Computed values

According to r2SCAN meta-GGA, orthorhombic Ni7PtPdFe3 (space group Pmmm) has a density of 10.35 g/cm³, a mean distance to the nearest neighbour of 2.495 Å, a lattice constant a of 3.657 Å, a lattice constant b of 3.672 Å, a lattice constant c of 10.51 Å and a mean distance from the Pd site to its 12 nearest neighbours of 2.629 Å.

At the GGA-PBEsol level, trigonal Al4In2As3P3 (space group P3m1) ((0001)-plane biaxial strain: -1.5%) shows a theoretical band gap of 0.55 eV.